First-principles data

Within r²SCAN, a (11-21) slab of ZrCoSn (space group P-62m, hexagonal) is found to have a surface energy σ of 1.50 J/m^2.
Within r²SCAN, a (101) slab of CaBe2Ge2-type BaPt2As2 is found to have a surface energy σ of 0.60 J/m^2.
Ac3SiTe2 (space group Fddd, orthorhombic) was studied in r²SCAN+rVV10, where its net spin moment equals 0.00 Bohr magnetons per atom.
Within r²SCAN+U, Ca4MgGa8O17 (space group P1, triclinic) (nonmagnetic calculation) is found to have a calculated Eg^dir of 3.46 eV.
PbZrO4 (space group I41/a, tetragonal) was studied in AFQMC on cohesion (with the RPA's size correction), where its AFQMC cohesive energy equals 5.805 eV atom⁻¹ and its correlation fraction of the cohesive energy (E_coh^corr/E_coh) equals 43 %.
Within r²SCAN, La3Ga5ZrO14 (space group P321) is found to have a net spin moment of 0.00 Bohr magnetons per atom.
A (10-10) slab of MnCoCuGe2 (space group P3m1, trigonal) was studied in r²SCAN, where its surface energy σ equals 1.30 J/m^2.
Within r²SCAN, TcCo4Sn6 (space group I-42m, tetragonal) is found to have a V/N of 18.1 Å³/atom.
Within r²SCAN, Fe3Al2Ge (space group P63/mmc, hexagonal) is found to have a ρ_calc of 6.22 g cm⁻³, an E_hull (compound itself excluded from the hull) of 52 meV per atom, a cohesive energy per atom of 4.32 eV atom⁻¹ and an electronic density of states at the Fermi level N(EF) of 0.33 per eV per atom.
Gd2CdSe4 (space group Fd-3m, cubic) was studied in r²SCAN, where its ρ_calc equals 5.98 g cm⁻³, its E_hull (compound itself excluded from the hull) equals 12 meV per atom and its cohesive energy per atom equals 4.49 eV atom⁻¹. In the lab, Gd2CdSe4 (Th3P4 type, I-43d) shows a density of 6.94 g/cm³.
Within r²SCAN+rVV10, AgMgGaSe3 (space group Cm, monoclinic) is found to have a rigidity modulus of 15 GPa and an elastic modulus of 42 GPa.
Gd2Cu(SO4)2(TeO3)2 (space group P-1, triclinic) was studied in r²SCAN+U, where its ΔEf equals -2.06 eV atom⁻¹.